Simulation summary

According to HSE06, Cu3Sn (#194) ((11-20) biaxial strain, ε = -1.5%) (remark: doubtful) has a ΔE vs. the undeformed cell of 1.896 meV/atom.